{"formula": "Cs1 Ir1 Rh1 Sb2", "sg": "I-4m2, #119", "xc": "r2SCAN+rVV10", "V/N [Å³/atom]": 27}
{"formula": "C14H12N2O3", "sg": "Cc, #9", "xc": "r2SCAN+rVV10", "H–O nearest-neighbor distance [Å]": 1.00, "C–H nearest-neighbor distance [Å]": 1.08, "C–O nearest-neighbor distance [Å]": 1.24, "closest N–N contact distance [Å]": 1.26, "closest C–C contact distance [Å]": 1.38}
{"formula": "Ag1 Mo2 O8 Y1", "sg": "I-4m2, #119", "xc": "r²SCAN", "4d orbital population per Ag atom (occupied states)": 9.9, "band center ε_4d − E_VBM of occupied Ag states [eV]": -1.23, "4d orbital population per Y atom (occupied states)": 1.1, "band center ε_4d − E_VBM of occupied Y states [eV]": -4.45, "4d orbital population per Mo atom (occupied states)": 3.4, "band center ε_4d − E_VBM of occupied Mo states [eV]": -5.40}
{"formula": "Au1 Hf10 Sn7", "sg": "P-31m, #162", "case": "Mössbauer signal from 119Sn nuclei", "xc": "r²SCAN", "average isomer shift relative to CaSnO3 or SnO2 [mm/s]": 1.66}
{"formula": "Cl3 Fr2 Tl1", "sg": "R-3c, #167", "xc": "r2SCAN+rVV10", "V/N [Å³/atom]": 39}
{"formula": "Co1 Pa1 Te2", "sg": "P1, #1", "xc": "r2SCAN+rVV10 shifted to the HSE06 gap", "computed blueshift of the absorption onset from the bandgap [eV]": 0.25, "absorption threshold for vertical transitions at α = 10 μm⁻¹ [eV]": 1.54, "absorption coefficient at 589 nm from direct transitions [per μm]": 34, "ideal PCE at 0.5 μm absorber thickness (direct transitions only) [%]": 25.2}
{"formula": "Cr1 Rh6 V1", "sg": "P-6m2, #187", "xc": "r²SCAN", "modulus of rigidity [GPa]": 127, "elastic modulus [GPa]": 328, "lateral contraction ratio ν": 0.29, "crystallographic density D_x [g/cc]": 11.1, "bulk modulus B [GPa]": 257, "A_U": 0.25}
{"formula": "La1 O6 Rh1 Sb1", "sg": "P312, #149", "xc": "r²SCAN", "mean Bader effective charge Q_B of La [e]": 2.30, "mean Bader effective charge Q_B of Rh [e]": 1.66, "mean Bader effective charge Q_B of Sb [e]": 3.02, "mean Bader effective charge Q_B of O [e]": -1.16}
{"formula": "Bi1 I1 Se1", "sg": "Pnma, #62", "xc": "r2SCAN+rVV10", "energy spacing of the two uppermost valence bands [eV]": 0.00}
{"formula": "Fe2 La1 P2", "sg": "I4/mmm, #139", "xc": "r²SCAN", "highest spin moment in any atom-centred sphere [μ_B]": 2.34}
{"formula": "H6 I2 N2 Sr1", "sg": "C2/m, #12", "xc": "r2SCAN+rVV10", "N–H nearest-neighbor distance [Å]": 1.02, "Sr–N nearest-neighbor distance [Å]": 2.63, "H–I nearest-neighbor distance [Å]": 2.83}
{"formula": "BaPuO3", "sg": "Pnma", "xc": "r2SCAN+U", "2p orbital population per O atom (occupied states)": 4.9, "band center ε_2p − E_VBM of occupied O states [eV]": -2.90}